First-principles data

[r²SCAN] Si: the Si(001) surface with 3 Cl added and 2 Si removed, structure e0a314: energy from the start = -0.31 eV